DFT results

r2SCAN with HSE06 band edges run on monoclinic Na2BeSiO4 in P21/c, F atom occupying an O lattice site, 4e site (0.06, 0.24, 0.38) finished: number of unpaired spins in charge state +1 = 0.00, number of unpaired spins in charge state 0 = 1, number of unpaired spins in charge state -1 = 0.00
r²SCAN run on monoclinic ZrF4 in P21/c, self-localized hole finished: E_ST = 2.01 eV, energy level above the valence band maximum = 4.55 eV, strain energy of the distorted lattice = 2.54 eV
HSE06 run on triclinic K2CdSb(SH)S3 in P-1, (010) surface, K-terminated, with K and S beneath, from the bulk band edges finished: CBM depth below vacuum = 1.29 eV
r2SCAN with HSE06 band edges run on monoclinic Cu2CdSiSe2S2 in C2, Se vacancy defect, growth conditions giving the lowest defect formation energy finished: formation energy with the Fermi level at midgap = 1.87 eV